DFT results

hexagonal PbAgEr (space group No. 189) by MACE-MPA-0 (machine-learned potential) => E_f -0.37 eV atom⁻¹
cubic Pd3Ru (space group No. 221) by OFR2 => E_f 0.21 eV atom⁻¹
tetragonal ordered Sr0.8Ba0.2S (space group No. 139) by DFT-PBEsol => E_f -2.17 eV atom⁻¹
monoclinic Ni3Al3Co2 (space group No. 6) by r2SCAN+rVV10 (remark: doubtful: it includes the strain energy of another functional's geometry) => E_f -0.35 eV atom⁻¹
tetragonal Cu2MgI4 (space group No. 121) by DFT (LDA) => E_f -0.79 eV atom⁻¹
orthorhombic Al2In2SbAs3 (space group No. 65) by DFT-HSE06 (remark: doubtful: it includes the strain energy of another functional's geometry) => E_f -0.08 eV atom⁻¹
orthorhombic Si5C (space group No. 69) by DFT-PBEsol => E_f 0.47 eV atom⁻¹
tetragonal Pd6OsZn (space group No. 123) by DFT-HSE06 (remark: doubtful: it includes the strain energy of another functional's geometry) => E_f -0.09 eV atom⁻¹